Calculated properties

| crystal | case | method | remark | result |
|---|---|---|---|---|
| polar orthorhombic (Pca21) HfO2 with Y on 3.12% of the cation sites and P on 3.12% of the cation sites | stress-free, one quasi-random Hf30YPO64 cell, uniform polarization reversal with oxygen crossing the cation planes, through Pbcm | r²SCAN | the same calculation in r2SCAN+rVV10 missed its lab check; real films switch at far lower fields | intrinsic E_c from the steepest slope of the path (forward) 35.6 MV/cm; homogeneous-switching coercive field from the path's steepest slope, backward 39.5 MV/cm |
| amorphous Ga-Zn-O with Ga:Zn = 2:1 | O atom (bonded to 2 Ga and 1 Zn; 2.98 Å from the defect) at interstitial H (charge -1; as H on metal; nearest metals Zn at 1.6 Å, Zn at 1.7 Å, Zn at 2.8 Å, Ga at 3.0 Å and Zn at 3.1 Å) | LAK on r2SCAN geometries | such values missed their lab check; a learned potential made the glass; usually not the lowest form at this charge | ¹⁷O C_Q -5.79 MHz |
| amorphous In-Ga oxide (In:Ga = 1:2) | O atom (bonded to 2 In and 1 Ga; 2.97 Å from the defect) at interstitial H (charge -1; as H on metal; nearest metals Ga at 1.7 Å, In at 2.1 Å, Ga at 2.5 Å, Ga at 3.1 Å and Ga at 3.4 Å) | r²SCAN | such values missed their lab check; a learned potential made the glass; usually not the lowest form at this charge | ¹⁷O C_Q 5.72 MHz; EFG asymmetry parameter η 0.64 |
| iridium (100) surface, bare before adsorption, with 6.8 × 10¹⁴ Br atoms/cm² adsorbed | removal of one surface atom as Ir(g), 1.18 nm² cell | rev-vdW-DF2//r2SCAN+rVV10 | not checked against measurements; an upper bound | ΔE_removal at the most favorable site found, with any ligands drawn from the surface 8.09 eV |